First-principles data

O4 Te1 Zn1 (space group No. 216)
functional: BLYP
electron effective mass: 0.28 m_e

SnS (stannous sulfide), sheet, with the lattice vectors of SnSe
functional: optB86b-vdW
electron effective mass: 0.24 m_e

zinc tin oxide (ZnSnO2) (space group No. 74)
functional: PBE+D3(BJ)
remark: doubtful
electron effective mass: 0.24 m_e

ScAl3N4 (space group C2/m)
functional: GLLB-SC
electron effective mass: 0.84 m_e

RbLiF2 (space group C2/c), +1% uniaxial strain along [100]
functional: DFT-PBEsol
electron effective mass: 0.54 m_e

SnSi5C6 (space group P3m1)
functional: DFT-r2SCAN
electron effective mass: 0.42 m_e

ordered In0.5GaAl0.5O3 (space group No. 8)
functional: DFT-PBEsol
electron effective mass: 0.26 m_e

W2SSe3, sheet
functional: GFN1-xTB (tight binding)
electron effective mass: 0.46 m_e